Simulation summary

DFT (r2SCAN) run on Cu2CdGeTe2S2 (C2) finished: elastic modulus c44 = 34.6 GPa, elastic modulus c55 = 23.0 GPa, elastic modulus c66 = 37.0 GPa, elastic modulus c15 = -10.5 GPa, elastic modulus c25 = 1.6 GPa, elastic modulus c35 = 7.8 GPa
DFT (r2SCAN) run on V4WRh5 (Pmmm) finished: elastic modulus c44 = 131 GPa, elastic modulus c55 = 40.7 GPa, elastic modulus c66 = 140 GPa
DFT (r2SCAN) run on CuNiAsS2 (Cmc2_1) finished: elastic modulus c44 = 22.7 GPa, elastic modulus c55 = 46.6 GPa, elastic modulus c66 = 47.7 GPa
DFT (r2SCAN) run on MnCoRhGa (F-43m) finished: elastic modulus c11 = 230 GPa, elastic modulus c12 = 139 GPa, elastic modulus c44 = 123 GPa